Calculated properties

Within WC, InGa₂AlO₆ [R3, #146] (ε_biax = -1% in the (0001) plane) is found to have an average electron effective mass of 0.25 m₀.
Within DFT (PBE), TaNbVN₃ [P3m1, #156] (ε_biax = +2.4% in the (0001) plane) is found to have a total energy per atom referenced to zero strain of 25.38 meV/atom and an average in-plane stress (tensile positive) of 15.94 GPa.